Calculated properties

Q: What does r2SCAN+SOC give for holes in ScIr3B4 (space group P63/m) (remark: The undoped crystal's own electrons and holes change the coefficient by 10 μV/K or more up to 10²¹ per cm³ at 300 K, up to 10²¹ at 600 K and up to 10²¹ at 900 K, and the second set's often at heavier doping and lower temperature too. Those values hang on the overlap, and on giving electrons and holes the same relaxation time. r2SCAN can close a real gap. HSE06 gives these bands no gap)?
A: The Seebeck coefficient S at T = 900 K and doping concentration 1e+18 cm⁻³ is 13 μV/K, the Seebeck coefficient S at T = 900 K and doping concentration 1e+19 cm⁻³ is 13 μV/K, the Seebeck coefficient S at T = 900 K and doping concentration 1e+20 cm⁻³ is 14 μV/K and the Seebeck coefficient S at T = 900 K and doping concentration 1e+21 cm⁻³ is 18 μV/K.

Task: estimate the HSE06 result for GaAlSb2 (space group P-4m2, #115).
Answer: high-frequency dielectric constant 11.7, optical refractive index 3.42, birefringence 0.000, optical reflectivity at photon energies below Eg 0.299 and αel 21.5 Å³ per formula unit

Q: What does r²SCAN give for Er2HfS5 (space group Pnma, #62)?
A: The αe is 1.17, the polaron binding energy E_pol (electron) is 42 meV, the conduction-band polaron mass is 0.87 m0, the αh is 1.06, the polaron binding energy for holes is 38 meV and the m_pol (holes) is 0.69 m0.

Q: What does HSE06+SOC give for electrons in Ba5Au2O8 (space group I4/mmm)?
A: The Seebeck coefficient S at T = 900 K and doping concentration 1e+18 cm⁻³ is -574 μV/K, the Seebeck coefficient S at T = 900 K and doping concentration 1e+19 cm⁻³ is -377 μV/K, the Seebeck coefficient S at T = 900 K and doping concentration 1e+20 cm⁻³ is -191 μV/K and the Seebeck coefficient S at T = 900 K and doping concentration 1e+21 cm⁻³ is -51 μV/K.